Simulation summary

| Formula | Symmetry | System | Functional | Remark | Surface energy [J/m²] |
|---|---|---|---|---|---|
| ScNbN2 | P63/mmc | (11-20) surface, 4.6 Å film | MACE-MPA-0 (machine-learned potential) | - | 2.4 |
| AlFe₂(0001) slab | No. 164 | 7.6 Å thick film | r2SCAN meta-GGA | - | 2.7 |
| Co₂Ga₂Ge(101̄0) slab | No. 164 | 13.7 Å thick film | OFR2 | doubtful: it includes the strain energy of another functional's geometry | 1.9 |
| BiHfZr(100) slab | No. 62 | 11.2 Å thick film | HSE06 hybrid DFT | doubtful: it includes the strain energy of another functional's geometry | 1.8 |
| Nb₂Rh(101) slab | No. 140 | 10.0 Å thick film | DFT (PBEsol) | - | 2.6 |
| CuHf₄Rh(110) slab | No. 123 | 9.0 Å thick film | PET-OMAD-S (machine-learned potential) | - | 1.8 |
| ZrNiGe | P63mc | (10-10) surface, 14.1 Å film | PET-OMat-S (machine-learned potential) | - | 2.0 |
| Co₆Ge₆Li(101̄1) slab | No. 191 | 11.2 Å thick film | SOGGA | doubtful: it includes the strain energy of another functional's geometry | 2.0 |